Task: estimate the binary-encounter-Bethe (BEB) theory on G0W0 levels//ωB97X-D3(BJ) result for gaseous [NbF5]2 (name: niobium pentafluoride dimer) (remark: not checked against measurements).
Answer: electron-impact TICS at 20 eV 2.11 Å², electron-impact TICS at 30 eV 7.75 Å², electron-impact TICS at 50 eV 14.0 Å², electron-impact TICS at 70 eV 16.9 Å², electron-impact TICS at 100 eV 18.5 Å² and electron-impact TICS at 200 eV 17.3 Å²